At the MACE-MPA-0 (machine-learned potential) level, Mn2Fe3Pt3 (space group #160) shows an isotropic shear modulus μ (Hill approximation) of 60.24 GPa, a polycrystalline Young's modulus (Hill) of 157.1 GPa, a Poisson's ratio (Hill) of 0.304, a polycrystalline P-wave velocity of 4.066 km/s, a polycrystalline transverse sound velocity of 2.157 km/s and a ΘD (elastic) of 299.0 K.